{"compound": "trigonal ZrNb2Si2C5", "space_group": "P3m1", "system": "Sn-for-C substitution (next to 4 Nb), 1 in 20", "method": "HLE17", "D(E) averaged from about 0.4 eV below to about 0.4 eV above EF [states/eV per atom]": 0.281}
{"compound": "Mg2SiO4", "space_group": "I-42d", "system": "neutral O vacancy, 56-atom cell", "expt.": "undoped Mg2SiO4 (forsterite, Pnma): band gap = 7.8 eV", "method": "r²SCAN+D3(BJ)-ATM", "calculated largest gap near EF [eV]": 3.919, "calculated energy separation between the highest filled and lowest empty states [eV]": 3.919}
{"compound": "orthorhombic distrontium silicide (110)", "space_group": "Pnma", "system": "6.4 Å film", "method": "PBEsol+D3(BJ)", "remark": "doubtful: it includes the strain energy of another functional's geometry", "surface energy σ [J/m^2]": 1.02}
{"compound": "tetragonal erbium orthovanadate (001)", "space_group": "I4_1/a", "system": "11.0 Å film", "method": "DFT-HSE06", "calculated band gap [eV]": 4.27}
{"compound": "2H-SiC", "space_group": "P63mc", "system": "Au substituting for Si, 4.17% Au", "expt.": "undoped SiC (2H, P63mc): band gap = 3.2 eV", "method": "DFT-HSE06", "calculated largest gap near EF [eV]": 1.470, "calculated energy separation between the highest filled and lowest empty states [eV]": 1.128, "cell spin magnetic moment [μB]": 3, "largest local spin magnetic moment μ_spin [μB]": 0.590}
{"compound": "rhombohedral BaCo3NiO8", "space_group": "R-3m", "method": "vdW-DF-C09", "largest local spin magnetic moment μ_spin [μB]": 0.289}
{"compound": "tetragonal perovskite lead titanate", "method": "DSH", "calculated largest gap near EF [eV]": 3.792, "calculated energy separation between the highest filled and lowest empty states [eV]": 3.792}
{"compound": "D024 TiPt3", "space_group": "P6_3/mmc", "system": "Cu-for-Pt substitution (site 2 of 2), 1 in 24", "method": "DFT-PBEsol", "substitutional energy [eV]": 0.69}
{"compound": "tetragonal MgSc14Hf", "space_group": "P4/mmm", "system": "neutral Sc vacancy defect (site 3 of 5), 32-atom cell, from the pure elements", "method": "DFT-PBEsol", "E_f [eV]": 1.75}
{"compound": "cubic RhZn7", "space_group": "Fm-3m", "system": "neutral C in an interstitial position, 32-atom cell", "method": "optB86b-vdW", "D(E) averaged from about 0.4 eV below to about 0.4 eV above EF [states/eV per atom]": 0.304}
{"compound": "triclinic Cu2HgBr3I", "space_group": "P1", "system": "neutral Cu vacancy defect (site 1 of 2), 35-atom cell, from the pure elements", "method": "r²SCAN+SOC", "remark": "doubtful: it includes the strain energy of another functional's geometry", "E_f [eV]": -0.04}
{"compound": "cubic Hf3Zn3N", "space_group": "Fd-3m", "system": "Nb-for-Hf substitution, 1 in 12", "method": "r²SCAN+SOC", "D(E) averaged from about 0.4 eV below to about 0.4 eV above EF [states/eV per atom]": 0.536}
{"compound": "SrSeO4", "space_group": "P21/c", "system": "Sc substituting for Sr, 1 in 4", "method": "LAK", "cell spin magnetic moment [μB]": 1, "largest local spin magnetic moment μ_spin [μB]": 0.327}
{"compound": "tetragonal HfZr3O8", "space_group": "I-42m", "method": "M06-SX", "calculated band gap [eV]": 6.53}
{"compound": "ilmenite-type lithium niobate", "space_group": "R-3", "system": "Fe-for-Li substitution, 1 in 8", "method": "DFT-HSE06", "cell spin magnetic moment [μB]": 3, "largest local spin magnetic moment μ_spin [μB]": 3.578}
{"compound": "sinoite (disilicon dinitride oxide)", "system": "Pd-for-Si substitution, 1 in 24", "method": "DFT-HSE06", "substitutional energy [eV]": 9.65}
{"compound": "monoclinic PdPtPTe3", "space_group": "C2/m", "method": "DFT-PBEsol", "D(E) averaged from about 0.4 eV below to about 0.4 eV above EF [states/eV per atom]": 0.370, "mixing energy relative to Pd2PTe3 and Pt2PTe3 in the P-3m1 structure [meV atom⁻¹]": 6.120}
{"compound": "cubic Y6In2N (111)", "space_group": "Fm-3m", "system": "11.1 Å film", "method": "DFT-HSE06", "calculated band gap [eV]": 0.00}
{"compound": "hexagonal Ta2BP (11-20)", "space_group": "P6_3/mmc", "system": "6.6 Å film", "method": "DFT-HSE06", "remark": "doubtful: it includes the strain energy of another functional's geometry", "surface energy σ [J/m^2]": 3.38}
{"compound": "trigonal TiMoSiC3", "space_group": "P3m1", "system": "N-for-C substitution (site 1 of 6), 1 in 18", "method": "r²SCAN+rVV10+SOC", "D(E) averaged from about 0.4 eV below to about 0.4 eV above EF [states/eV per atom]": 0.354}
{"compound": "rhombohedral Cs4RbCuSb2", "space_group": "R-3m", "method": "DFT-PBEsol", "heat of formation [eV atom⁻¹]": -0.34}
{"compound": "delafossite PdCoO2", "space_group": "R-3m", "system": "W-for-Co substitution, 25% W", "method": "optB86b-vdW", "D(E) averaged from about 0.4 eV below to about 0.4 eV above EF [states/eV per atom]": 0.617}
{"compound": "hexagonal Mg3Y3RhPd2 (10-10)", "space_group": "P-62m", "system": "6.3 Å film", "method": "DFT-HSE06", "remark": "doubtful: it includes the strain energy of another functional's geometry", "surface energy σ [J/m^2]": 1.15}
{"compound": "LiH2N", "space_group": "C2/c", "method": "GLLB-SC", "effective mass of electrons [m0]": 0.61}
{"compound": "orthorhombic Hf2CuSi4 (001)", "space_group": "Cmcm", "system": "9.1 Å film", "method": "DFT-HSE06", "D(E) averaged from about 0.2 eV below to about 0.2 eV above EF [states/eV per atom]": 0.345}
{"compound": "rhombohedral NbMo6 (0001)", "space_group": "R-3m", "system": "12.7 Å film", "method": "DFT-r2SCAN", "surface energy σ [J/m^2]": 3.40}
{"compound": "Sc13Ag13S2O24", "space_group": "R-3", "system": "middle pair", "method": "SevenNet-l3i5 (machine-learned potential)", "energy change ΔE on forming the pair from isolated defects [eV]": 1.156}
{"compound": "tetragonal MnFeS2", "space_group": "P-4m2", "system": "two-dimensional (2D) nanosheet, 4 layers", "method": "HSE06+D3(BJ)", "D(E) averaged from about 0.2 eV below to about 0.2 eV above EF [states/eV per atom]": 0.331, "spin polarization around the Fermi energy [%]": 98.39, "largest local spin magnetic moment μ_spin [μB]": 3.924}
{"compound": "Pd2AuAg2In2", "space_group": "C2/m", "system": "(110) surface, 11.3 Å film", "method": "r²SCAN+D3(BJ)-ATM", "electron work function [eV]": 4.14}
{"compound": "La4Pt3Au", "space_group": "Pmm2", "system": "neutral La vacancy (next to 2 Au and 5 Pt), 32-atom cell, from the pure elements", "method": "DFT-PBEsol", "remark": "doubtful", "E_f [eV]": 3.25}
{"compound": "chalcopyrite copper indium telluride", "system": "Tl-for-In substitution, 1 in 10", "method": "DFT-HSE06", "substitutional energy [eV]": 0.80}
{"compound": "tetragonal SrMgAg5", "space_group": "I-4m2", "method": "MACE-MPA-0 (machine-learned potential)", "heat of formation [eV atom⁻¹]": -0.24}